1. monoclinic YScO<sub>2</sub>(O<sub>2</sub>) [No. 8], O vacancy (V<sub>O</sub>), site 2a at 0.33 0 0.1: r²SCAN with HSE06 band edges trap level E<sub>t</sub> − E<sub>v</sub> (0/-) 2.56 eV, trap depth E<sub>c</sub> − E<sub>t</sub> (0/-) 2.89 eV, trap level E<sub>t</sub> − E<sub>v</sub> (-/2-) 2.56 eV, trap depth E<sub>c</sub> − E<sub>t</sub> (-/2-) 2.89 eV
2. trigonal SrCa<sub>2</sub>Bi<sub>2</sub> [No. 164], (0001)-oriented surface, terminated by Ca over Bi: r²SCAN+rVV10 Δz of surface Ca (positive away from the slab center) -0.09 angstrom
3. orthorhombic disilicon dinitride oxide [No. 36], Ga substitutional on Si (Ga<sub>Si</sub>): r²SCAN with HSE06 band edges (remark: further charges may be stable) trap level E<sub>t</sub> − E<sub>v</sub> (0/-) 1.42 eV, trap depth E<sub>c</sub> − E<sub>t</sub> (0/-) 5.18 eV
4. tetragonal Nb<sub>5</sub>Se<sub>4</sub> [No. 87], iron dissolved at low concentration: r2SCAN (remark: it replaces Nb; with a chemical potential of -0.05 eV for the replaced atom) solution enthalpy referenced to the pure solute element 0.84 eV
5. tetragonal Li<sub>4</sub>UO<sub>5</sub> [No. 87], (001)-oriented surface, terminated by Li<sub>4</sub>UO<sub>5</sub> over Li<sub>4</sub>UO<sub>5</sub>, from the bulk band edges: r2SCAN conduction band minimum below the vacuum level 2.66 eV
6. rhombohedral Sr<sub>3</sub>EuRhO<sub>6</sub> [No. 167], (02-21)-oriented surface, terminated by O (out of SrEuO<sub>2</sub>) over O, Sr<sub>2</sub>Rh, O, O and SrEuO<sub>2</sub>, from the bulk band edges: r2SCAN conduction band minimum below the vacuum level 3.29 eV
7. MgGeN2 [Cm], O on N's site, site 2a at 0.44 0 0.8, in equilibrium with the phases into which the crystal would decompose: r²SCAN with HSE06 band edges formation energy in the +1 charge state with the Fermi level at the valence band maximum -0.78 eV, formation energy in the 0 charge state with the Fermi level at the valence band maximum 1.94 eV
8. monoclinic zirconia, Si-Sc pair (Si<sub>Zr</sub>–Sc<sub>Zr</sub>): HSE06 M<sub>tot</sub> (q = 0) 1 Bohr magnetons, M<sub>tot</sub> (q = -1) 0 Bohr magnetons
9. ErSi [Cmcm], neutral Si vacancy, Si-rich: r2SCAN formation energy of the unrelaxed defect 2.79 eV
10. orthorhombic Sr<sub>2</sub>ZnPdO<sub>5</sub> [No. 36], Sr vacancy (V<sub>Sr</sub>), site 4a at 0 0.1 0, in equilibrium with the phases into which the crystal would decompose: r²SCAN with HSE06 band edges (remark: further charges may be stable) formation energy in the +2 charge state with the Fermi level at the valence band maximum 2.10 eV, formation energy in the 0 charge state with the Fermi level at the valence band maximum 2.41 eV, formation energy in the -2 charge state with the Fermi level at the valence band maximum 4.28 eV
11. Bi<sub>12</sub>Ge<sub>0.667</sub>Sn<sub>0.333</sub>O<sub>20</sub> [No. 197], chemically disordered alloy: r2SCAN mean separation between nearest-neighbor germanium and oxygen atoms 1.77 angstrom, mean separation between nearest-neighbor tin and oxygen atoms 1.96 angstrom
12. monoclinic CaGe<sub>4</sub>O<sub>9</sub> [No. 5], La substitutional on Ca (La<sub>Ca</sub>), in the growth that favours it most: r²SCAN with HSE06 band edges midgap formation energy -1.06 eV
13. Cu6TaNbSe8 [F-43m], Ti on Ta's site: r²SCAN with HSE06 band edges (remark: further charges may be stable) number of unpaired electrons (q = 0) 1, number of unpaired electrons (q = -1) 0.00
14. rhombohedral V<sub>2</sub>Fe<sub>3</sub>Ge<sub>2</sub> [No. 160], (01-12)-oriented surface, terminated by Fe over 2 Ge, from the bulk band edges: r2SCAN ionisation energy 4.59 eV
15. Mg2CdZnO4 [I-42m], Li on Cd's site, in the growth that favours it most: r²SCAN with HSE06 band edges (remark: further charges may be stable) midgap formation energy 1.07 eV
16. Ca6MgAl [I4/mmm], (101) surface, ending in half a plane of Mg over Ca: r2SCAN average surface stress (f<sub>xx</sub> + f<sub>yy</sub>)/2 (positive in tension) 0.7 N/m
17. tetragonal CaCuSF [No. 129], La substitutional on Ca (La<sub>Ca</sub>): r²SCAN with HSE06 band edges (remark: further charges may be stable) number of unpaired electrons (q = +1) 0.00, number of unpaired electrons (q = 0) 1
18. alpha-quartz germanium dioxide, Ge vacancy (V<sub>Ge</sub>): r2SCAN (remark: v_Ge(-4) may not be converged; v_Ge can rearrange into a lower defect) metastable trap level E<sub>t</sub> − E<sub>v</sub> (3-/4-) 3.24 eV
19. tetragonal SrCuSeF [No. 129], Sr-on-Cu antisite defect (Sr<sub>Cu</sub>), in the growth that favours it most: r²SCAN with HSE06 band edges midgap formation energy 3.99 eV
20. orthorhombic trinickel phosphide [No. 63], (112)-oriented surface, terminated by NiP over 2 Ni: r2SCAN average surface stress (f<sub>xx</sub> + f<sub>yy</sub>)/2 (positive in tension) 2.5 N/m
21. α-quartz silica, F-Al pair (F<sub>O</sub>–Al<sub>Si</sub>): HSE06 M<sub>tot</sub> (q = +1) 1 Bohr magnetons, M<sub>tot</sub> (q = 0) 0 Bohr magnetons, M<sub>tot</sub> (q = -2) 0 Bohr magnetons
22. double perovskite La<sub>2</sub>ZnPtO<sub>6</sub>, Eu substitutional on La (Eu<sub>La</sub>): r²SCAN with HSE06 band edges number of unpaired electrons (q = 0) 6, number of unpaired electrons (q = -1) 7
23. clinopyroxene CaMnSi<sub>2</sub>O<sub>6</sub>, (010)-oriented surface, terminated by 2 O over Ca, from the bulk band edges: r²SCAN+U conduction band minimum below the vacuum level 2.01 eV
24. wurtzite aluminum nitride [No. 186], H-C pair (H<sub>i</sub>–C<sub>N</sub>): r2SCAN (remark: C_N–H_i(+4) may not be converged) trap level E<sub>t</sub> − E<sub>v</sub> (4+/+) -0.56 eV